Calculated properties

Co2NiGa3 (space group #164) by DFT (r2SCAN) → bulk modulus B 177 GPa
Ni3Ga2As (space group #187) by DFT (r2SCAN) → bulk modulus B 148 GPa
Cr2Br3Cl3 (space group #155) by r2SCAN+U → bulk modulus B 31 GPa
Fe7AlN2 (space group #225) by DFT (r2SCAN) → bulk modulus B 207 GPa
Mn2IrPd (space group #139) by DFT (r2SCAN) → bulk modulus B 167 GPa
Mn3GeC (space group #221) by DFT (r2SCAN) → bulk modulus B 100 GPa
ZnSc2S4 (space group Imma) by DFT (r2SCAN) → bulk modulus B 64 GPa
CmCoSi (space group #62) by DFT (r2SCAN) → bulk modulus B 99 GPa
NbCoPd4 (space group #38) by DFT (PBEsol) → bulk modulus B 212 GPa
Ba7Gd6NiTe12 (space group #148) by DFT (r2SCAN) → bulk modulus B 28 GPa
Ni3CuGeSi3 (space group #6) by r2SCAN+rVV10 → bulk modulus B 157 GPa
NiCr2GeO6 (space group #146) by r2SCAN+U → bulk modulus B 228 GPa